| Crystal | Symmetry | System | Theory | Remark | Result |
|---|---|---|---|---|---|
| Pt₅NiCu₆ | Immm | - | LDA | - | density of electronic states g(E) within roughly 0.4 eV on either side of the Fermi level 1.229 states/eV per atom |
| MgAu₂Sn | P4/mmm | substitutional indium impurity at the gold site, 1 in 16 | LDA | - | density of electronic states g(E) within roughly 0.4 eV on either side of the Fermi level 0.328 states/eV per atom |
| PtPdNi3 | C2/m | Au substituting for Pd, 1 in 6 | LDA | - | density of electronic states g(E) within roughly 0.4 eV on either side of the Fermi level 1.561 states/eV per atom; spin polarisation of the electronic states near the Fermi level -51.94 %; total spin moment ms of the cell 15.32 μ_B; maximum local spin moment 0.746 μ_B |
| ZrTi₃V₆Ir₂ | R3m | - | PBEsol | - | density of electronic states g(E) within roughly 0.4 eV on either side of the Fermi level 0.794 states/eV per atom; G_VRH 77.78 GPa; VRH-averaged elastic modulus E 206.3 GPa; highest Γ-point phonon frequency of the simulation cell 393.6 cm^-1; excess enthalpy over a mechanical mixture of R-3m Zr₂V₃Ir and R-3m Ti₂V₃Ir 6.489 meV atom⁻¹; Poisson's ratio (Voigt–Reuss–Hill average) 0.327 |
| La₂Zn₅Al₃ | P-4m2 | neutral aluminum vacancy (5-fold site), 30-atom cell | r²SCAN | - | density of electronic states g(E) within roughly 0.4 eV on either side of the Fermi level 0.479 states/eV per atom |
| Mg3Zr | P4/mmm | neutral Zr vacancy, 48-atom cell | r²SCAN | - | density of electronic states g(E) within roughly 0.4 eV on either side of the Fermi level 0.614 states/eV per atom |
| CuGe₃As₄ | Pmn2₁ | substitutional antimony impurity at the arsenic site (site 1 of 3), 1 in 16 | HISS | - | density of electronic states g(E) within roughly 0.4 eV on either side of the Fermi level 0.119 states/eV per atom |
| VCr₂AlB₄ | Pmmm | neutral nitrogen interstitial, 32-atom cell | r2SCAN+rVV10 | - | density of electronic states g(E) within roughly 0.4 eV on either side of the Fermi level 0.330 states/eV per atom |
| RuCoCu₂Al₆ | P3m1 | neutral aluminum on the ruthenium site, 40-atom cell | PBEsol | - | density of electronic states g(E) within roughly 0.4 eV on either side of the Fermi level 0.291 states/eV per atom |
| β1-Cu₃Al | - | substitutional lead impurity at the aluminum site, 1 in 8 | r2SCAN+SOC | - | density of electronic states g(E) within roughly 0.4 eV on either side of the Fermi level 0.268 states/eV per atom |
| La3Au8Al3 | P-1 | neutral Au vacancy (site 4 of 4), 28-atom cell | r²SCAN | - | density of electronic states g(E) within roughly 0.4 eV on either side of the Fermi level 0.514 states/eV per atom |
| Cu₉AlIn₂ | Immm | - | HSE06 | - | density of electronic states g(E) within roughly 0.4 eV on either side of the Fermi level 0.207 states/eV per atom |
| Hf₃Ge₂ | P4/mbm | substitutional tungsten impurity at the germanium site, 1 in 12 | rev-vdW-DF2 | - | density of electronic states g(E) within roughly 0.4 eV on either side of the Fermi level 0.625 states/eV per atom |
| Ba₂IrO₆ | P6₃mc | neutral barium vacancy (site 1 of 2), 54-atom cell | r2SCAN+SOC | - | density of electronic states g(E) within roughly 0.4 eV on either side of the Fermi level 0.510 states/eV per atom |
| PtNi3Zn4 | Pmmm | - | HSE06 | - | density of electronic states g(E) within roughly 0.4 eV on either side of the Fermi level 0.231 states/eV per atom |
| Pt₃Ni₅Ge₅Si₃ | Cm | neutral nickel on the germanium site (site 2 of 4), 32-atom cell | PBEsol | doubtful: the average over energy may be far from the value at the Fermi level itself, and can even change the other way | density of electronic states g(E) within roughly 0.4 eV on either side of the Fermi level 0.436 states/eV per atom |